DFT results

Within r2SCAN, monoclinic Nb2W6Mo3 (space group #12) is found to have a unscreened plasma energy of free electrons of 6.52 eV, a least unscreened plasma energy over polarisations of 5.93 eV, a lowest plasmon of 15.35 eV, a plasmonic quality −ε1/ε2 at 633 nm of 0.09, a sunlight absorbed by an opaque piece of 35 % and a daylight through a 10 nm film of 17 %.
hexagonal CaAlSi (space group #194) was studied in r2SCAN, where its unscreened plasma energy of free electrons equals 3.07 eV, its least unscreened plasma energy over polarisations equals 2.43 eV, its lowest plasmon equals 13.87 eV, its sunlight absorbed by an opaque piece equals 54 %, its daylight through a 10 nm film equals 34 % and its width of hyperbolic range equals 0.15 eV.
BaAg2Zn (space group R3m) was studied in r2SCAN, where its unscreened plasma energy of free electrons equals 4.69 eV, its least unscreened plasma energy over polarisations equals 2.82 eV, its lowest plasmon equals 7.40 eV, its plasmonic quality −ε1/ε2 at 633 nm equals 1.0, its sunlight absorbed by an opaque piece equals 34 % and its daylight through a 10 nm film equals 46 %.
Within r2SCAN, Cr3RuRh2 (space group P4/mmm) is found to have a unscreened plasma energy of free electrons of 4.91 eV, a least unscreened plasma energy over polarisations of 4.48 eV, a lowest plasmon of 10.75 eV, a plasmonic quality −ε1/ε2 at 633 nm of 0.66, a sunlight absorbed by an opaque piece of 30 % and a daylight through a 10 nm film of 20 %.
orthorhombic ordered CaIn0.5Al0.5 (space group #38) was studied in r2SCAN, where its unscreened plasma energy of free electrons equals 4.23 eV, its least unscreened plasma energy over polarisations equals 2.20 eV, its lowest plasmon equals 11.46 eV, its plasmonic quality −ε1/ε2 at 633 nm equals 0.46, its sunlight absorbed by an opaque piece equals 38 % and its daylight through a 10 nm film equals 33 %.
Within r2SCAN, rhombohedral BaSr2LaIn4 (space group #166) is found to have a unscreened plasma energy of free electrons of 3.79 eV, a lowest plasmon of 9.91 eV, a plasmonic quality −ε1/ε2 at 633 nm of 0.43, a sunlight absorbed by an opaque piece of 38 %, a daylight through a 10 nm film of 28 % and a width of hyperbolic range of 0.00 eV.
Within r2SCAN, ScCo4Ru (space group F-43m) is found to have a unscreened plasma energy of free electrons of 3.50 eV, a lowest plasmon of 9.56 eV, a plasmonic quality −ε1/ε2 at 633 nm of 0.10, a sunlight absorbed by an opaque piece of 37 %, a daylight through a 10 nm film of 17 % and a mean interband ε2 from 800 to 2500 nm of 54.
CrB-type ThPt was studied in r2SCAN, where its unscreened plasma energy of free electrons equals 5.14 eV, its least unscreened plasma energy over polarisations equals 4.79 eV, its lowest plasmon equals 13.89 eV, its plasmonic quality −ε1/ε2 at 633 nm equals 0.29, its sunlight absorbed by an opaque piece equals 41 % and its daylight through a 10 nm film equals 34 %.